First-principles data

| Formula | Space group | Case | Theory | Remark | Result |
|---|---|---|---|---|---|
| BaSr4 | R-3m | - | DFT-LDA | - | DOS within ~0.2 eV of EF 1.390 states/eV per atom |
| FeCoNi | Imm2 | - | WC | - | DOS within ~0.2 eV of EF 1.134 states/eV per atom; average Fermi velocity 2.444 10⁵ m/s; spin polarization near the Fermi level -64.90 %; highest spin magnetic moment among all atomic sites 2.523 μB |
| KLaRu2O6 | P4/mmm | - | GGA-PBEsol | - | DOS within ~0.2 eV of EF 0.684 states/eV per atom; spin polarization near the Fermi level 7.20 % |
| NbSSe | - | isolated sheet, strained -0.5% along both in-plane axes | GFN1-xTB (tight binding) | - | DOS within ~0.2 eV of EF 1.523 states/eV per atom; strain energy per atom 0.189 meV/atom; average in-plane stress (tensile positive) -0.348 N/m |
| SrPtIn2 | Cmcm | +1.5% shear strain between [001] and [100] | GGA-PBE | - | DOS within ~0.2 eV of EF 0.440 states/eV per atom; strain energy per atom 0.877 meV/atom; shearing stress (τ) 0.740 GPa |
| ZnCdO2 | P4/mmm | +1.2% (100) biaxial strain | rev-vdW-DF2+U | - | DOS within ~0.2 eV of EF 0.120 states/eV per atom; strain energy per atom 2.275 meV/atom; average in-plane stress (tensile positive) 2.787 GPa |
| FeNbTe2Se2 | P-6m2 | - | optB86b-vdW | - | DOS within ~0.2 eV of EF 0.962 states/eV per atom; spin polarization near the Fermi level -12.34 %; highest spin magnetic moment among all atomic sites 1.709 μB |
| NbTaSi2 | Pmm2 | - | SCAN | - | DOS within ~0.2 eV of EF 0.354 states/eV per atom; average Fermi velocity 6.733 10⁵ m/s |
| MoP | P-6m2 | at 3 GPa | GGA-PBE | - | DOS within ~0.2 eV of EF 0.389 states/eV per atom; average Fermi velocity 6.227 10⁵ m/s |
| Mn3FeSi4 | R3 | +4.5% shear strain between [0001] and [11-20] | DFT-LDA | - | DOS within ~0.2 eV of EF 1.007 states/eV per atom; strain energy per atom 9.501 meV/atom; shearing stress (τ) 6.275 GPa |
| FeB-type TiSi | - | +1% strain applied along the [010] axis | GGA-PBEsol | - | DOS within ~0.2 eV of EF 0.280 states/eV per atom |
| CNb2 | P-3m1 | - | GGA-PBE | - | DOS within ~0.2 eV of EF 0.460 states/eV per atom; average Fermi velocity 3.047 10⁵ m/s |
| HfMo3N4 | P2/m | -2% (001) biaxial strain | GGA-PBE | - | DOS within ~0.2 eV of EF 0.431 states/eV per atom; strain energy per atom 17.55 meV/atom; average in-plane stress (tensile positive) -13.70 GPa |
| BaZrO2 | R3m | -3% uniaxial strain along [0001] | GGA-PBEsol | doubtful | DOS within ~0.2 eV of EF 0.340 states/eV per atom |
| HfZrSi2 | Pmc21 | +1.2% shear deformation between [001] and [010] | r²SCAN | - | DOS within ~0.2 eV of EF 0.229 states/eV per atom |
| PbZrNSb | P3m1 | - | GGA-PBE | - | DOS within ~0.2 eV of EF 0.447 states/eV per atom; average Fermi velocity 7.800 10⁵ m/s |
| Nb2CuAl | Pmmm | -0.5% (001) biaxial strain | DFT-LDA | - | DOS within ~0.2 eV of EF 0.647 states/eV per atom |
| PdAuAgSn | R-3m | at a pressure of 5 GPa | r²SCAN | - | DOS within ~0.2 eV of EF 0.318 states/eV per atom |
| SiSn | Fm-3m | - | WC | - | DOS within ~0.2 eV of EF 0.522 states/eV per atom; average Fermi velocity 13.09 10⁵ m/s |
| RuRhCo8 | P3m1 | +2% strain applied along the [11-20] axis | GGA-PBE | - | DOS within ~0.2 eV of EF 1.045 states/eV per atom; spin polarization near the Fermi level -37.85 %; highest spin magnetic moment among all atomic sites 1.745 μB; strain energy per atom 3.811 meV/atom; stress along the uniaxial loading direction (positive for tension) 5.194 GPa |
| fcc Cu | - | at a pressure of 5 GPa | PBE+D3(BJ) | - | DOS within ~0.2 eV of EF 0.289 states/eV per atom; average Fermi velocity 11.12 10⁵ m/s |
| beta-SrSi2 | I41/amd | uniaxial strain ∥ [001]: +2.4%, transverse dimensions constant | r²SCAN | - | DOS within ~0.2 eV of EF 0.290 states/eV per atom; strain energy per atom 5.947 meV/atom; stress along the uniaxial loading direction (positive for tension) 3.499 GPa |
| GaAs | - | isolated sheet | PBE+D3 | doubtful | DOS within ~0.2 eV of EF 0.117 states/eV per atom |
| Ta4CN3 | Cmmm | - | GGA-PBEsol | - | DOS within ~0.2 eV of EF 0.340 states/eV per atom |
| RuMoN | P4/nmm | using the TaMoN cell parameters | r²SCAN | - | DOS within ~0.2 eV of EF 0.857 states/eV per atom |
| TiMoSi2 | P21/m | - | WC | - | DOS within ~0.2 eV of EF 0.550 states/eV per atom |
| AuSb2 | Fm-3m | using the AuGa2 cell parameters | GGA-PBEsol | - | DOS within ~0.2 eV of EF 0.436 states/eV per atom; elastic tensor component C11 316.6 GPa; elastic tensor component C12 314.2 GPa; elastic tensor component C44 -19.39 GPa |
| HfMoN2 | P-6m2 | -0.8% strain applied along the [1-100] axis | r²SCAN | - | DOS within ~0.2 eV of EF 0.394 states/eV per atom |
| Ta2CoCu | Amm2 | - | GGA-PBEsol | - | DOS within ~0.2 eV of EF 0.974 states/eV per atom; average Fermi velocity 1.889 10⁵ m/s |
| Pt2PdNiSi4 | Pm | -1.5% biaxial (010) strain at constant perpendicular cell length | AM05 | - | DOS within ~0.2 eV of EF 0.245 states/eV per atom |
| AuO2F6 | P-1 | at 3 GPa | r²SCAN+D3(BJ) | doubtful: the average over energy may be far from the value at the Fermi level itself, and can even change the other way | DOS within ~0.2 eV of EF 0.706 states/eV per atom |
| Hf3Zr3C2N2 | Pm | - | DFT-LDA | - | DOS within ~0.2 eV of EF 0.607 states/eV per atom |